Calculated properties

HSE06 on r2SCAN geometries gives an In atom (bonded to 5 O at 2.01 to 2.26 Å) in In-Ga-Zn oxide (amorphous, 3:1:2 metal atomic ratio) (quenched sample no. 4, free of defects) (remark: such values missed their lab check, which had only other elements; a learned potential made the glass) a QCC C_Q for In-115 of -409 MHz.
HSE06 on r2SCAN geometries gives an In atom (bonded to 5 O; 3.26 Å from the defect) at interstitial H (charge -1; as H on metal; nearest metals Ga at 1.6 Å, Ga at 2.9 Å, Ga at 3.1 Å, In at 3.2 Å and In at 3.2 Å) in In-Ga-Zn oxide (amorphous, 1:4:1 metal atomic ratio) (remark: such values missed their lab check, which had only other elements; a learned potential made the glass; usually not the lowest form at this charge; includes a lasting rearrangement of the glass) a QCC C_Q for In-115 of 156 MHz.
LAK on r2SCAN geometries gives an In atom (bonded to 5 O; 2.59 Å from the defect) at an O vacancy (charge +2; the missing O was bonded to 4 In; nearest metals In at 2.1 Å, In at 2.4 Å, In at 2.6 Å, In at 2.6 Å and Zn at 3.4 Å) in In-Ga-Zn oxide (amorphous, 10:1:1 metal atomic ratio) (remark: such values missed their lab check, which had only other elements; a learned potential made the glass) a QCC C_Q for In-115 of -374 MHz.
LAK on r2SCAN geometries gives an In atom (with a share of the trapped electrons; neighbours O at 2.12, 2.14, 2.20 and 2.63 Å; nearest metal In at 2.69 Å; 2.9 Å from the defect) at interstitial H (charge -1; as a hydroxyl; nearest metals In at 2.4 Å, In at 2.4 Å, In at 2.5 Å, In at 2.9 Å and Ga at 3.0 Å) in In-Ga-Zn oxide (amorphous, 4:1:1 metal atomic ratio) (remark: such values missed their lab check, which had only other elements; a learned potential made the glass; metals trap two of the electrons, and in HSE06 such forms are almost never as stable as charge +1; includes a lasting rearrangement of the glass) a QCC C_Q for In-115 of -339 MHz and an EFG tensor asymmetry of 0.67.
DFT-r2SCAN gives an In atom (bonded to 4 O; to 5 O without the defect; 2.40 Å from the defect) at an O vacancy (charge +2; the missing O was bonded to 3 In and 2 Zn; nearest metals Zn at 2.2 Å, In at 2.4 Å, In at 2.4 Å, Zn at 2.4 Å and In at 2.6 Å) in indium zinc oxide (amorphous, 1 In per 2 Zn) (remark: such values missed their lab check, which had only other elements; a learned potential made the glass; the sign means little, as η is near 1) a QCC C_Q for In-115 of 179 MHz and an EFG tensor asymmetry of 0.99.
HSE06 on r2SCAN geometries gives an In atom (bonded to 5 O; 2.49 Å from the defect) at an O vacancy (charge 0; the missing O was bonded to 2 In and 2 Ga; nearest metals Ga at 1.5 Å, Ga at 1.9 Å, In at 2.4 Å, In at 2.5 Å and Zn at 3.5 Å) in In-Ga-Zn oxide (amorphous, 4:2:3 metal atomic ratio) (remark: such values missed their lab check, which had only other elements; a learned potential made the glass; it may ionize in a larger cell; the sign means little, as η is near 1) a QCC C_Q for In-115 of -104 MHz.
LAK on r2SCAN geometries gives an In atom (bonded to 6 O; to 5 O without the defect; 2.98 Å from the defect) at an O vacancy (charge +2; the missing O was bonded to 2 In and 2 Ga; nearest metals In at 2.2 Å, In at 2.5 Å, Ga at 2.5 Å, Ga at 2.6 Å and In at 3.0 Å) in amorphous In-Ga-Zn oxide (In:Ga:Zn = 2:1:1) (remark: such values missed their lab check, which had only other elements; a learned potential made the glass; includes a lasting rearrangement of the glass) a QCC C_Q for In-115 of 110 MHz.
LAK on r2SCAN geometries gives an In atom (bonded to 6 O; 2.72 Å from the defect) at interstitial H (charge -1; as a hydroxyl; nearest metals Zn at 2.5 Å, Zn at 2.6 Å, In at 2.7 Å, In at 2.9 Å and Zn at 2.9 Å) in amorphous In-Ga-Zn oxide (In:Ga:Zn = 2:1:3) (remark: such values missed their lab check, which had only other elements; a learned potential made the glass; it may ionize in a larger cell; metals trap two of the electrons, and in HSE06 such forms are almost never as stable as charge +1) a QCC C_Q for In-115 of -221 MHz.
DFT-r2SCAN gives an In atom (bonded to 6 O; 2.87 Å from the defect) at interstitial H (charge +1; as a hydroxyl; nearest metals In at 2.9 Å, In at 2.9 Å, In at 2.9 Å, In at 3.1 Å and In at 3.1 Å) in In$_2$O$_3$ in the amorphous phase (remark: such values missed their lab check, which had only other elements; a learned potential made the glass) a QCC C_Q for In-115 of 231 MHz and an EFG tensor asymmetry of 0.50.
DFT-r2SCAN predicts that an In atom (bonded to 5 O at 2.11 to 2.21 Å) (the higher in coupling of 2 such) in In-Ga-Zn oxide (amorphous, 2:3:1 metal atomic ratio) (quenched sample no. 2, free of defects) (remark: such values missed their lab check, which had only other elements; a learned potential made the glass) has a QCC C_Q for In-115 of -105 MHz and an EFG tensor asymmetry of 0.29.
LAK on r2SCAN geometries predicts that an In atom (bonded to 5 O at 2.04 to 2.16 Å) in In-Ga-Zn oxide (amorphous, 5:1:3 metal atomic ratio) (quenched sample no. 2, free of defects) (remark: such values missed their lab check, which had only other elements; a learned potential made the glass) has a QCC C_Q for In-115 of 127 MHz.
HSE06 on r2SCAN geometries predicts that an In atom (with a share of the trapped electrons; neighbours O at 2.10, 2.11, 2.48 and 2.49 Å; H at 1.95 Å; nearest metal In at 2.77 Å; 1.43 Å from the defect) at an O vacancy holding one H (charge -1; as H on metal; the missing O was bonded to 2 In and 1 Ga; nearest metals In at 1.4 Å, In at 2.1 Å, Ga at 2.7 Å, Ga at 3.2 Å and Zn at 3.2 Å) in low-density a-InGaZnO$_4$ model with ρ = 5.53 g·cm⁻³ (remark: such values missed their lab check, which had only other elements; a learned potential made the glass; it may ionize in a larger cell; metals trap two of the electrons, and in HSE06 such forms are almost never as stable as charge +1) has a QCC C_Q for In-115 of -304 MHz and an EFG tensor asymmetry of 0.54.
LAK on r2SCAN geometries gives an In atom (bonded to 6 O; 3.52 Å from the defect) at an O vacancy holding one H (charge -1; as H on metal; the missing O was bonded to 1 Ga and 3 Zn; nearest metals Zn at 1.7 Å, Zn at 1.8 Å, Zn at 2.3 Å, Ga at 2.8 Å and In at 3.5 Å) in In-Ga-Zn oxide (amorphous, 1:2:1 metal atomic ratio) (remark: such values missed their lab check, which had only other elements; a learned potential made the glass; metals trap two of the electrons, and in HSE06 such forms are almost never as stable as charge +1) a QCC C_Q for In-115 of 138 MHz.
LAK on r2SCAN geometries gives an In atom (bonded to 5 O; to 6 O without the defect; 2.44 Å from the defect) at an O vacancy (charge +2; the missing O was bonded to 3 In; nearest metals In at 1.9 Å, In at 2.3 Å, In at 2.4 Å, In at 3.1 Å and Ga at 3.2 Å) in amorphous In-Ga oxide (In:Ga = 1:1) (remark: such values missed their lab check, which had only other elements; a learned potential made the glass) a QCC C_Q for In-115 of -180 MHz.
LAK on r2SCAN geometries gives an In atom (bonded to 5 O; to 6 O without the defect; 3.78 Å from the defect) at an O vacancy holding one H (charge -1; as H on metal; the missing O was bonded to 3 In; nearest metals In at 2.0 Å, In at 2.0 Å, In at 2.2 Å, In at 3.3 Å and In at 3.8 Å) in indium zinc oxide (amorphous, 2 In per 1 Zn) (remark: such values missed their lab check, which had only other elements; a learned potential made the glass; the structure isn't a minimum in HSE06; it may ionize in a larger cell; metals trap two of the electrons, and in HSE06 such forms are almost never as stable as charge +1; includes a lasting rearrangement of the glass) a QCC C_Q for In-115 of -307 MHz.
HSE06 on r2SCAN geometries gives an In atom (with a share of the trapped electrons; neighbours O at 2.08, 2.12, 2.27 and 2.29 Å; nearest metal In at 3.04 Å; 1.71 Å from the defect) at an O vacancy (charge 0; the missing O was bonded to 3 In; nearest metals In at 1.7 Å, In at 2.0 Å, In at 2.1 Å, In at 3.7 Å and In at 3.7 Å) in indium gallium oxide (amorphous, 3 In per 1 Ga) (remark: such values missed their lab check, which had only other elements; a learned potential made the glass; the structure isn't a minimum in HSE06; it may ionize in a larger cell) a QCC C_Q for In-115 of 302 MHz and an EFG tensor asymmetry of 0.72.